Simulation summary

Calculations on Ta-site Zr (Zr_{Ta}) (site 1 of 3) in TiTa3C3 [#160] (1 out of 12) with LDA yield a substitution energy of -0.28 eV.
Calculations on Mn substituting for Re in TaRe [Cmmm] (1 in 16) with r²SCAN (remark: doubtful: it includes the strain energy of another functional's geometry) yield a substitution energy of 0.55 eV.
With SevenNet-l3i5+D3(BJ) (machine-learned potential), we obtain for S-site Cl (Cl_{S}) in Ga4Te2SeS [#156] (1 out of 4) a substitution energy of -0.18 eV.
Calculations on O-site Cl (Cl_{O}) in magnesium chromite [#141] (1 out of 16) with r²SCAN yield a substitution energy of 4.77 eV.